First-principles data

monoclinic HfSe3 (hafnium triselenide) (P21/m), magnesium at the selenium position (site 3 of 3), 1 out of 24 | N12 (remark: doubtful: it includes the strain energy of another functional's geometry) | substitution energy: 2.02 eV
rhombohedral magnesium iron tantalum oxide Mg2FeTaO6 (R3), ruthenium at the iron position, 1 out of 4 | r2SCAN+rVV10 (remark: not the ground state; doubtful: it includes the strain energy of another functional's geometry) | substitution energy: 2.34 eV